formula & space group & case & functional & remark & phononic thermal conductivity kph at 200 K [W/m-K] & phononic thermal conductivity kph at 400 K [W/m-K] & phononic thermal conductivity kph at 600 K [W/m-K] \\
\hline
3C-silicon carbide & No. 216 & Cu_C center, charge state +3, off-site Cu (interstitial–vacancy-like), free-carrier scattering neglected, defect concentration 1×10²⁰ cm⁻³ & HSE06 (partly with r2SCAN force constants) + T-matrix and Boltzmann transport & the same calculation in r2SCAN missed its lab check on dopants that give free carriers; the defect's scattering is probably a little low; may not be converged in the phonon mesh; from a small supercell, whose images affect the defect strongly & 239 & 145 & 108 \\
zinc blende gallium arsenide & - & C_As center, charge state -1, free-carrier scattering neglected, defect concentration 1 × 10²⁰ cm⁻³ & HSE06 (partly with r2SCAN force constants) + T-matrix and Boltzmann transport & the same calculation in r2SCAN missed its lab check on dopants that give free carriers; the defect's scattering is probably a little low & 48.1 & 25.1 & 17.0 \\
wurtzite beryllium oxide & No. 186 & Si_Be center, isotropic average, with 1e20 neutral defects per cm³ & r2SCAN + T-matrix and Boltzmann transport & this method missed its lab check & 146 & 108 & 82.2 \\
ZnInGaO4 & R3m & P on Zn's site, ordered model, charge +3, no free-carrier scattering, 1e20 defects/cm³, averaged over directions & r2SCAN + T-matrix and Boltzmann transport & this method missed its lab check on dopants that give free carriers; the defect's scattering is probably a little low; the real, disordered material conducts heat much less well & 25.1 & 12.6 & 8.64 \\